Calculated properties

When wolframite-type MgWO$_{4}$ (space group P2/c) (ε$_{biax}$ = -0.8% in the (100) plane) is calculated with DFT-PBEsol, the electron band mass is 2.22 m₀.

We ran Stillinger-Weber (force field) on a nanosheet of Mo$_{3}$Se$_{5}$S (strained +0.75% along both in-plane axes) and found that its strain energy E$_{s}$ is 1.425 meV/atom and its mean normal membrane stress (tension positive) is 0.963 N/m.